Simulation summary

## CdI2-type Te2Ti
r²SCAN+D3 results
lattice parameter a: 3.771 Å
c lattice constant: 6.586 Å
experiment: a = 3.782 Å (CdI2 type, X-ray diffraction)